m-hafnium oxide, Sc–vacancy defect pair ($\mathrm{Sc_{Hf}}$–$\mathrm{V_{O}}$), charge +2, spin 1/2, on the O site with 3 Hf at a mean 2.08 Å, about C1 symmetry, nucleus: Hf with 7 O at 2.03 to 2.23 Å, 2.19 Å from the atom with the most spin | PBEsol on HSE06 geometries | net spin on the atom (in its Voronoi cell): -0.007 electrons
4H-SiC (P63mc), F on C's site next to Sc on Si's site, 4H polytype, charge -1, spin 1/2, on the hexagonal site of Si and the quasi-cubic site of C, about Cs symmetry, nucleus: Sc with 1 F at 2.02 Å and 3 C at 2.13 to 2.17 Å, part of the defect and with the most spin | r2SCAN on HSE06 geometries | net spin on the atom (in its Voronoi cell): 0.208 electrons